DFT results

ωB97M-V//r2SCAN+rVV10 run on Si(100)-(2×1):H with one H per dimer atom, reaction SiHCl3 → SiHCl2* + Cl* (opening one of the surface's Si-Si bonds), simulation cell cross-section 1.18 nm² (remark: not checked against measurements) finished: reaction energy (from the separated reactants to the adsorbed products) = -0.12 eV
optB88-vdW//rev-vdW-DF2 run on decomposition of surface-bound CH3C(O)NCH to surface-bound CH3C(O)NC and hydrogen adatom on Rh(111) (remark: not checked against measurements) finished: reaction energy (each species adsorbed separately) = -0.32 eV
rev-vdW-DF2 run on MoSi2(10-11) surface reaction SiClI2* → SiClI* + I* (hexagonal crystal structure, Si-terminated slab) (remark: not checked against measurements; the surface itself rearranges) finished: reaction energy (each species adsorbed separately) = -0.92 eV
r2SCAN+rVV10//rev-vdW-DF2 run on CHNC(CH3)NC(ads) → CH3C(N)NC(ads) + CH(ads) on Ir(111) (remark: not checked against measurements) finished: reaction energy (each species adsorbed separately) = -0.02 eV